| formula | symmetry | system | theory | remark | result |
|---|---|---|---|---|---|
| HfZr3S8 | P1 | [100] axis strained by -2.4%, remaining dimensions unchanged | GFN1-xTB (tight binding) | - | hole mass (harmonic mean over directions) 0.665 m_e; energy relative to the unstrained cell 4.300 meV/atom; uniaxial stress, positive in tension -2.725 GPa |
| BaCl2 | Pnma | - | rSCAN | doubtful | hole mass (harmonic mean over directions) 1.176 m_e |
| CsCl-type cesium bromide | Pm-3m | - | DFT (r2SCAN) | doubtful | hole mass (harmonic mean over directions) 1.336 m_e |
| CdZn4SSe4 | Imm2 | - | DFT (PBE) | - | hole mass (harmonic mean over directions) 0.277 m_e |
| Mg2ZnO3 | P-3m1 | -0.5% biaxial strain parallel to (11-20) | optB88-vdW | - | hole mass (harmonic mean over directions) 1.132 m_e; energy relative to the unstrained cell 0.504 meV/atom; mean in-plane stress, positive in tension -1.651 GPa |
| In3GaS6 | R3 | -1.5% biaxial strain in the (0001) plane | revTPSS | - | hole mass (harmonic mean over directions) 0.628 m_e; energy relative to the unstrained cell 4.985 meV/atom; mean in-plane stress, positive in tension -2.374 GPa |
| SnGeSeTe | R3m | - | DFT (PBEsol) | doubtful | hole mass (harmonic mean over directions) 0.187 m_e |
| Li2ZnO2 | P21/c | - | vdW-DF-cx | - | hole mass (harmonic mean over directions) 1.097 m_e |
| Hf2ZrTiO8 | R3m | - | DFT (PBE) | - | hole mass (harmonic mean over directions) 0.739 m_e |
| Ca5ZnO6 | P-6m2 | +3% biaxial strain in the (0001) plane, other dimensions held | DFT (r2SCAN) | - | hole mass (harmonic mean over directions) 3.455 m_e; energy relative to the unstrained cell 16.56 meV/atom; mean in-plane stress, positive in tension 5.450 GPa |
| LaScAl2O6 | P-3m1 | - | DFT (PBE) | - | hole mass (harmonic mean over directions) 1.748 m_e |
| GaAlO3 | Cm | +3.6% shear strain between [001] and [010] | DFT (PBE) | - | hole mass (harmonic mean over directions) 3.211 m_e; energy relative to the unstrained cell 2.054 meV/atom; shear stress 1.744 GPa |
| Ga3AlP4 | R3m | +2.4% biaxial strain in (0001), no Poisson relaxation | revTPSS | - | hole mass (harmonic mean over directions) 0.252 m_e |
| LiInO2 | I41/amd | -2.4% biaxial strain in the (001) plane | RPBE | - | hole mass (harmonic mean over directions) 1.221 m_e; energy relative to the unstrained cell 8.222 meV/atom; mean in-plane stress, positive in tension -4.045 GPa |
| BiSb5Te9 | - | two-dimensional crystal, in-plane uniaxial ε = +1%, ⊥ shortest lattice translation | DFT (PBE) | - | hole mass (harmonic mean over directions) 0.678 m_e; energy relative to the unstrained cell 0.549 meV/atom; uniaxial stress, positive in tension 0.540 N/m |
| beta-silicon nitride | - | at p = 9 GPa | GFN1-xTB (tight binding) | - | hole mass (harmonic mean over directions) 1.617 m_e |